Simulation summary

rev-vdW-DF2 gives monoclinic Li2H6S3O (space group Cm, No. 8) (remark: doubtful: the cell and its end members may not have kept one structure) a ΔH_mix relative to LiH3O2 (C2/m) and LiH3S2 (C2/m) of 53.72 meV/atom.
HSE06+D3 gives orthorhombic Li2H6SO3 (space group Amm2, No. 38) (remark: doubtful: the cell and its end members may not have kept one structure) a ΔH_mix relative to LiH3O2 (C2/m) and LiH3S2 (C2/m) of 16.98 meV/atom.